First-principles data

## gaseous SbH2(iPr)⁺, doublet, cation of: dihydrido(isopropyl)antimony
ωB97X-D3(BJ) results
distance from the antimony centre to a ligand hydrogen atom: 1.682 Å
distance from the antimony centre to a ligand carbon atom: 2.160 Å
θ_min(C–Sb–H): 108 °
largest carbon–antimony–hydrogen bond angle: 110 °
θ(H–Sb–H): 103 °

## gaseous SbH2(tBu), name: (tert-butyl)dihydridoantimony
ωB97X-D3(BJ) results
distance from the antimony centre to a ligand hydrogen atom: 1.706 Å
distance from the antimony centre to a ligand carbon atom: 2.167 Å
C–Sb–H angle: 95 °
θ(H–Sb–H): 92 °

## gaseous SbH2Me
PBE0-D3(BJ) results
Sb-L bond length (L bound through H): 1.712 Å
Sb-L bond length (L bound through C): 2.161 Å
intrinsic atomic orbital (IAO) charge of the central Sb atom: 0.42 e
QTAIM atomic charge q(Sb) at the central atom: 1.00 e

## gaseous SbH2(vinyl), name: dihydrido(vinyl)antimony
ωB97X-D3(BJ) results
distance from the antimony centre to a ligand hydrogen atom: 1.704 Å
distance from the antimony centre to a ligand carbon atom: 2.125 Å
C–Sb–H angle: 95 °
θ(H–Sb–H): 91 °